Simulation summary

Calculations on bis(ethylcyclopentadienyl)ruthenium adsorbed on a full inhibitor layer of p-toluidine (bound by toluidine → C7H8N* + ½ H2; 4.0 per nm²), less one molecule per cell, on clean Cu(111) (1.48 nm² supercell, gas pressure 10 Pa) with transition-state theory on r2SCAN+rVV10 (remark: not checked against measurements; with estimated vibrations) yield a base-10 logarithm of the equilibrium fractional coverage of the intact adsorbate at 250 °C, without reactions of -7.3.
Calculations on Mo(CO)6 adsorbed on a full inhibitor layer of HCOOH (bound by HCOOH → CHO2* + ½ H2; 5.6 per nm²), less one molecule per cell, on bare TiN(100) (1.78 nm² cell, gas at 10 Pa) with transition-state theory on r2SCAN+rVV10 (remark: not checked against measurements; its electronic state is in doubt; with estimated vibrations) yield a base-10 logarithm of the equilibrium fractional coverage of the intact adsorbate at 250 °C, without reactions of -5.7.
Calculations on MoCl5 adsorbed on 1 ML H(fcc)/Co(0001) (0.84 nm² supercell, gas pressure 10 Pa) with transition-state theory on optB88-vdW//r2SCAN+rVV10 (remark: not checked against measurements; a structure isn't fully relaxed; another reaction may be faster; the adsorbed molecule has a nearly broken bond) yield a base-10 logarithm of the equilibrium fractional coverage of the intact adsorbate at 250 °C, without reactions of -9.4.
With transition-state theory on rev-vdW-DF2//r2SCAN+rVV10, we obtain for bis(ethylcyclopentadienyl)ruthenium adsorbed on a full inhibitor layer of butanethiol (bound by BuSH + OH* → C4H9S* + H2O; 5.5 per nm²) on hydroxylated wurtzite ZnO(0001), with 5.6 bridging OH per nm² (1.44 nm² cell, gas at 10 Pa) (remark: not checked against measurements; the polar slab has an unscreened field; with estimated vibrations) a base-10 logarithm of the equilibrium fractional coverage of the intact adsorbate at 250 °C, without reactions of -11.1.
With transition-state theory on r2SCAN+rVV10, we obtain for triisobutylaluminium adsorbed on a full inhibitor layer of butanethiol (bound by BuSH → C4H9S* + ½ H2; 5.7 per nm²) on clean Ru(0001) (1.57 nm² supercell, gas pressure 10 Pa) (remark: not checked against measurements; with estimated vibrations) a base-10 logarithm of the equilibrium fractional coverage of the intact adsorbate at 250 °C, without reactions of -9.6.
With transition-state theory on ωB97M-V//r2SCAN+rVV10, we obtain for (cyclopentadienyl)tris(dimethylamido)hafnium adsorbed on a full inhibitor layer of octylphosphonic acid (bound by OctPO3H2 + OH* → PC8H17O3* + H* + H2O; 5.0 per nm²), less one molecule per cell, on amorphous HfO2 with 6.7 OH per nm² (1.19 nm² cell, gas at 10 Pa) (remark: not checked against measurements; one patch of a glass that a learned potential made; the reference layer relaxed to a lower form; with estimated vibrations) a base-10 logarithm of the equilibrium fractional coverage of the intact adsorbate at 250 °C, without reactions of -7.7.
With transition-state theory on optB88-vdW//r2SCAN+rVV10, we obtain for H2 adsorbed on methylated amorphous SiO2 (a model of SiOCH), with 2.8 Si-CH3 and 1.4 OH per nm², carrying the product of O-H* + Mo(C6H6)2 → O-Mo(C6H6)(C6H6·H)* (1.45 nm² supercell, gas pressure 10 Pa) (remark: not checked against measurements; one patch of a glass that a learned potential made; the slab may have a lower form) a base-10 logarithm of the equilibrium fractional coverage of the intact adsorbate at 250 °C, without reactions of -7.4.
With transition-state theory on r2SCAN+rVV10, we obtain for H2 adsorbed on amorphous MoO3 with 4.1 OH per nm² (a model of molybdenum's native oxide), carrying the product of O-H* + Ru(EtCp)(dmpd) → O-Ru(EtCp)* + Hdmpd (1.46 nm² supercell, gas pressure 10 Pa) (remark: not checked against measurements; one patch of a glass that a learned potential made; the precursor's own reaction is doubtful) a base-10 logarithm of the equilibrium fractional coverage of the intact adsorbate at 250 °C, without reactions of -7.4.
Calculations on (tert-butyl)phosphine adsorbed on Si₀.₅Ge₀.₅(100)-(2×1):Cl (1 Cl per dimer atom) (1.22 nm² supercell, gas pressure 10 Pa) with transition-state theory on optB88-vdW//r2SCAN+rVV10 (remark: not checked against measurements; a lower, reacted state exists; one random arrangement of the alloy) yield a base-10 logarithm of the equilibrium fractional coverage of the intact adsorbate at 250 °C, without reactions of -10.3.
With transition-state theory on r2SCAN+rVV10, we obtain for bis(ethylcyclopentadienyl)ruthenium adsorbed on a full inhibitor layer of phenol (bound by phenol → C6H5O* + H*; 1.7 per nm²), less one molecule per cell, on a-Si₃N₄ surface bearing 4.3 NH₂ groups and 4.3 NH groups per nm² (1.16 nm² supercell, gas pressure 10 Pa) (remark: not checked against measurements; one patch of a glass that a learned potential made; the slab has a lower form; with estimated vibrations) a base-10 logarithm of the equilibrium fractional coverage of the intact adsorbate at 250 °C, without reactions of -3.6.
With transition-state theory on rev-vdW-DF2//r2SCAN+rVV10, we obtain for MoCl5 adsorbed on a full inhibitor layer of (3-aminopropyl)triethoxysilane (bound by APTES → SiC7H18NO2* + C2H5O*; 1.3 per nm²), less one molecule per cell, on clean W(110) (1.48 nm² supercell, gas pressure 10 Pa) (remark: not checked against measurements; its electronic state is in doubt; with estimated vibrations) a base-10 logarithm of the equilibrium fractional coverage of the intact adsorbate at 400 °C, without reactions of 0.0.
With transition-state theory on rev-vdW-DF2//r2SCAN+rVV10, we obtain for bis(ethylcyclopentadienyl)ruthenium adsorbed on bare NiSi(010), in the setting Pnma, whose b is the shortest axis (1.13 nm² cell, gas at 10 Pa) (remark: not checked against measurements; crowded by its periodic images; the adsorbed molecule has a nearly broken bond; the slab has a lower form) a base-10 logarithm of the equilibrium fractional coverage of the intact adsorbate at 250 °C, without reactions of 0.0.
Calculations on bis(cyclopentadienyl)dihydridomolybdenum adsorbed on a full inhibitor layer of acetic acid (bound by AcOH → C2H3O* + O* + ½ H2; 3.9 per nm²) on clean Mo(110) (1.54 nm² supercell, gas pressure 10 Pa) with transition-state theory on r2SCAN+rVV10 (remark: not checked against measurements; with estimated vibrations) yield a base-10 logarithm of the equilibrium fractional coverage of the intact adsorbate at 250 °C, without reactions of -5.8.
With transition-state theory on optB88-vdW//r2SCAN+rVV10, we obtain for MoCl5 adsorbed on a full inhibitor layer of benzoic acid (bound by PhCOOH + OH* → C7H5O2* + H2O; 4.5 per nm²) on amorphous Al₂O₃ surface with an OH density of 7.2 nm⁻² (1.11 nm² supercell, gas pressure 10 Pa) (remark: not checked against measurements; one patch of a glass that a learned potential made; the slab has a lower form; with estimated vibrations) a base-10 logarithm of the equilibrium fractional coverage of the intact adsorbate at 400 °C, without reactions of -8.4.
Calculations on MoCl5 adsorbed on clean CoSi₂(111) terminated by a Si-Co-Si trilayer (1.10 nm² supercell, gas pressure 10 Pa) with transition-state theory on r2SCAN+rVV10 (remark: not checked against measurements; a lower, reacted state exists) yield a base-10 logarithm of the equilibrium fractional coverage of the intact adsorbate at 250 °C, without reactions of 0.0.
With transition-state theory on HSE06-D3(BJ)//r2SCAN+rVV10, we obtain for (cyclopentadienyl)tris(dimethylamido)hafnium adsorbed on OH-terminated 4H-SiC(0001) (one OH per surface Si atom) (0.98 nm² supercell, gas pressure 10 Pa) (remark: not checked against measurements; on the hexagonally stacked one of this polytype's two terraces) a base-10 logarithm of the equilibrium fractional coverage of the intact adsorbate at 250 °C, without reactions of -8.5.
With transition-state theory on optB88-vdW//r2SCAN+rVV10, we obtain for H2 adsorbed on Cu2O(100) with 5.6 bridging OH per nm² (a model of copper's native oxide), carrying the product of O-H* + MoO2(acac)2 → O-MoO2(acac)* + Hacac (1.43 nm² supercell, gas pressure 10 Pa) (remark: not checked against measurements; the precursor's own reaction is doubtful) a base-10 logarithm of the equilibrium fractional coverage of the intact adsorbate at 250 °C, without reactions of -7.7.